Calculated properties

When a Si atom (bonded to 4 Si at 2.36 to 2.42 Å; 2.4 Å from the defect's centre; 1.5 Å into the Si from the interface) at a Si vacancy (charge 0; 0.9 Å into the Si from the interface) in a stack of SiO2 on Si(111) is calculated with r2SCAN ΔSCF on HSE06 geometries (remark: atoms' shifts narrowly missed their lab check; one small model of the interface; the frozen core made Si's shifts 12% too large in test molecules), the silicon 2p core-electron binding energy relative to its average inside the Si with the defect absent is -0.14 eV.